First-principles data

Crystal  Space group  Case  Functional  Remark  Result  expt.
Cd3SeTe2  No. 156  under uniaxial strain of +1% in the [0001] direction  bond-order (force field)  -  ΔE vs. the undeformed cell 0.578 meV per atom; uniaxial normal stress (compression negative) 0.573 GPa  -
O4ScTa  No. 36  -  PW91  doubtful: it includes the strain energy of another functional's geometry  heat of formation -3.21 eV per atom  -
Al3AsSb2  No. 9  -  PET-OMat-S (machine-learned potential)  -  longitudinal sound speed in the polycrystalline material 4.908 km s⁻¹; v_t (polycrystal) 2.824 km s⁻¹; Debye temperature Θ_D from the average sound velocity 308.2 K  -
B3COs2  No. 31  -  GGA-PBE  -  theoretical density 12.88 g/cm³; average nearest-neighbor distance ⟨d_NN⟩ 1.876 Å; a 2.846 Å; lattice constant c 4.618 Å; first-shell ⟨d⟩ at the Os site 2.218 Å  -
InMo3Te3  No. 176  biaxial ε_∥ = -3%, (0001) plane  PET-OMAD-S (machine-learned potential)  -  atomic volume 23.5 Å3/atom  -
GeSb2Te4  No. 119  at 4 GPa  LDA  -  a 5.862 Å; lattice constant c 11.48 Å; theoretical density 6.957 g/cm³; average nearest-neighbor distance ⟨d_NN⟩ 2.877 Å  GeSb2Te4 (stable, layered, R-3m) at ambient pressure: density 6.467 g/cm³ (calculated from lattice parameters)
cubic Ge2In2O7  -  -  GGA-PBEsol  without LO-TO splitting  highest Γ-point phonon frequency 782 cm^-1  -
Cd4MgO8Zn3  No. 6  under uniaxial strain of +1.2% in the [001] direction  LDA  -  hole effective mass m_h* harmonically averaged over directions 0.256 m0; ΔE vs. the undeformed cell 0.447 meV per atom; uniaxial normal stress (compression negative) 0.912 GPa  -
10H-CSi  No. 156  biaxial ε_∥ = +3.6%, (0001) plane  GGA-PBEsol  -  lowest optical phonon frequency at Γ (imaginary shown as negative) 89.52 cm^-1; mean clamped-ion dielectric constant 7.394  unstrained CSi (3C, F-43m): electronic permittivity 6.52 (300 K)
Sc2InGaSe6  R3  +1% biaxial strain in the (0001) plane  GGA-PBE  doubtful: the gap is so narrow that the bands may be inverted  CBM effective mass 0.43 m0  -
hexagonal diamond Sn  -  -  GGA-PBEsol  -  bulk modulus B 42 GPa  Sn (I41/amd): bulk modulus 58.2 GPa (cast)
ordered Ta0.5Nb0.5C  No. 15  -  PET-OMAD-S (machine-learned potential)  -  heat of formation -0.66 eV per atom  -
CaMgO8Pt3  No. 160  -  PBE0@PBE  -  calculated smallest direct gap 3.884 eV  -
Ru4PdNi3Si4  Pm  +1% uniaxial strain along [010]  PET-OMat-S (machine-learned potential)  -  ΔE vs. the undeformed cell 0.833 meV per atom; uniaxial normal stress (compression negative) 2.139 GPa  -
MgO4SiZn  No. 74  under uniaxial strain of +2.4% in the [010] direction  HSE06@PBE  -  calculated smallest direct gap 5.017 eV  -
wurtzite CdSe  P63mc  +0.8% biaxial strain in the (0001) plane  GGA-PBEsol  -  lowest optical phonon frequency at Γ (imaginary shown as negative) 31.70 cm^-1  -
LiNaNbO6Ta  No. 146  -  GGA-PBEsol  -  atomic volume 11.3 Å3/atom  -
Cu3S2Se  P3m1  -  r²SCAN  -  calculated band gap 0.00 eV  -
Mg3Hg2ZnTe6  P3m1  -  PET-MAD-S 1.6 (machine-learned potential)  -  atomic volume 33.5 Å3/atom  -
CoMg5O6  No. 156  -  GGA-PBE  -  atomic volume 12.3 Å3/atom  -
Ga2AlPAs2  Pm  -2% biaxial strain in the (001) plane  HSE06@PBE  -  calculated smallest direct gap 1.799 eV  -
FeLa2O6Ti  No. 123  -  revPBE  -  magnetization M 0.18 μB/atom  -
BiNa6Sb  No. 187  -  PET-MAD-S 1.6 (machine-learned potential)  -  Hill shear modulus 10.68 GPa; VRH Young's modulus 27.17 GPa; elastic stiffness coefficient c11 42.62 GPa; elastic stiffness coefficient c12 15.77 GPa; elastic stiffness coefficient c13 5.27 GPa; elastic stiffness coefficient c33 41.92 GPa  -
TaNbTiN3  P-62m  -  LDA  -  N(E) within ~0.4 eV of E_F 0.259 states/eV per atom  -